Calculated properties

Crystal  Symmetry  Theory  Remark  Enthalpy of formation [eV per atom]
Zr2Co2In  P4/mbm  MACE-MPA-0 (machine-learned potential)  -  -0.36
Tl2Ga2SeTe3  Cmmm  revPBE  doubtful: it includes the strain energy of another functional's geometry  -0.42